Computed values

RbNa2AsO4 [I-42m] by r2SCAN shifted to the HSE06 gap => threshold energy for direct absorption of 1 per micrometer 5.99 eV, theoretical onset energy in excess of the band gap E$_g$ 0.53 eV, threshold energy for direct absorption of 10 per micrometer 6.47 eV, direct absorption coefficient at 589 nm 0.00 per μm, η$_{max}$ of an ideal 0.5 μm thick solar cell (direct transitions only) 0.0 %
CsNaAgF6 [C2] by r2SCAN meta-GGA => closest Ag–F contact distance 1.92 Å, closest Na–F contact distance 2.26 Å, closest Cs–F contact distance 2.95 Å
Ac$_4$SeS$_5$ [Immm, no. 71] by r2SCAN+rVV10 => V/N 31.8 Å³/atom
BiPd$_4$As$_2$ [P4$_2$/mnm, no. 136] by r2SCAN meta-GGA => resistivity × MFP, worst axis 25.0 ×10⁻¹⁶ Ω m²
Na2PuSnTe4 [P2/m] by r2SCAN+rVV10 => Pu 6d partial density of states at the Fermi level per eV per Pu atom 0.26, Pu 5f partial density of states at the Fermi level per eV per Pu atom 0.39, Sn 5s partial density of states at the Fermi level per eV per Sn atom 0.58, Sn 5p partial density of states at the Fermi level per eV per Sn atom 0.042, Te 5s partial density of states at the Fermi level per eV per Te atom 0.004, Te 5p partial density of states at the Fermi level per eV per Te atom 0.41
Y2TeO6 [P212121] by r2SCAN + SOC => spin-orbit-induced spin splitting in the valence band 2 meV, spin-orbit-induced spin splitting in the conduction band 0.00 meV
Rh$_7$Zr$_3$Si$_4$ [C2/m, no. 12] by r2SCAN meta-GGA => Zr 4d partial density of states at the Fermi level per eV per Zr atom 0.70, Rh 4d partial density of states at the Fermi level per eV per Rh atom 0.41, Si 3p partial density of states at the Fermi level per eV per Si atom 0.25
CuSr$_3$Sb$_2$O$_9$ [C2/m, no. 12] by HSE06 hybrid DFT => theoretical VBM–CBM gap 2.11 eV
DyO$_2$H$_2$Cl [P2$_1$/m, no. 11] by r2SCAN+rVV10 => avg. Bader charge (Dy) 2.25 e, avg. Bader charge (O) -1.33 e, avg. Bader charge (H) 0.59 e, avg. Bader charge (Cl) -0.77 e
Sc7Rh2S2 [Imm2] by r2SCAN meta-GGA => incompressibility 93 GPa
BaTlPS$_4$ [P2$_1$/m, no. 11] by r2SCAN+rVV10 => avg. Bader charge (Tl) 0.67 e, avg. Bader charge (Ba) 1.50 e, avg. Bader charge (P) 1.58 e, avg. Bader charge (S) -0.94 e
In$_3$AuCa$_3$Si$_2$ [P$\bar{6}$2m, no. 189] by r2SCAN meta-GGA => shear modulus μ 43.9 GPa, Young's modulus E 106 GPa, Poisson's coefficient ν 0.21, calculated density 5.75 g/cm3, bulk modulus (K) 61.4 GPa, universal elastic anisotropy index 0.06